Calculated properties

Q: What does r2SCAN+SOC give for AlCaPtSr (space group R3m)?
A: The DOS within ~0.4 eV of E_F is 0.721 states/eV per atom.

Task: estimate the DFT-PBEsol result for a neutral Hf-on-Mo antisite in HfTiMoSi6 (space group P2) (36-atom cell).
Answer: DOS within ~0.4 eV of E_F 0.291 states/eV per atom

Q: What does DFT-HSE06 give for Sr8Pd12Cu4SnSb15 (space group Imm2)?
A: The DOS within ~0.4 eV of E_F is 0.330 states/eV per atom.

Q: What does DFT-PBEsol give for Zr_Np (site 2 of 2) in neptunium (Np) (space group P4/nmm) (1 in 32)?
A: The DOS within ~0.4 eV of E_F is 2.494 states/eV per atom.

Q: What does DFT-r2SCAN give for W_Nb in Nb₂PdS₆ (space group C2/m) (1 in 6)?
A: The DOS within ~0.4 eV of E_F is 0.171 states/eV per atom.

Q: What does DFT (LDA) give for TiMoCN (space group P63mc)?
A: The DOS within ~0.4 eV of E_F is 0.745 states/eV per atom and the maximum atom-resolved spin moment is 0.001 Bohr magnetons.

Task: estimate the DFT-PBEsol result for Ba substituting for La in La2Rh4AgSb3 (space group P-4m2) (1 in 8).
Answer: DOS within ~0.4 eV of E_F 0.630 states/eV per atom

Task: estimate the DFT (LDA) result for Hg substituting for Al (next to 2 Ni and 6 Ru) in Ru6NiAl7 (space group R-3) (1 in 14).
Answer: DOS within ~0.4 eV of E_F 0.691 states/eV per atom

Q: What does DFT-PBEsol give for Nb_Mn in MnPt (space group P4/mmm) (1 in 16) (remark: doubtful: the run may have ended in a false, metastable or unconverged electronic or spin state)?
A: The DOS within ~0.4 eV of E_F is 0.620 states/eV per atom.

Task: estimate the DFT (LDA) result for HfPt₃Se₅Te₃ (space group P3m1).
Answer: DOS within ~0.4 eV of E_F 0.319 states/eV per atom

Task: estimate the r2SCAN+SOC result for IrSn2 (space group Fm-3m).
Answer: DOS within ~0.4 eV of E_F 0.404 states/eV per atom

Q: What does DFT-HSE06 give for As₂Au₃La (space group P-1)?
A: The DOS within ~0.4 eV of E_F is 0.114 states/eV per atom.

Q: What does SG4 give for AsIn₇N₆ (space group P1)?
A: The DOS within ~0.4 eV of E_F is 0.064 states/eV per atom.

Task: estimate the vdW-DF-cx result for Ag_Pd (site 2 of 3) in La₂Pd₄Sb₃Sc (space group P-4m2) (25% Ag).
Answer: DOS within ~0.4 eV of E_F 0.481 states/eV per atom

Task: estimate the BLYP result for YCuSi (space group Pmmm).
Answer: DOS within ~0.4 eV of E_F 0.495 states/eV per atom

Task: estimate the DFT (LDA) result for a neutral Ga interstitial in InGa4AsSb4 (space group R3m) (30-atom cell).
Answer: DOS within ~0.4 eV of E_F 0.135 states/eV per atom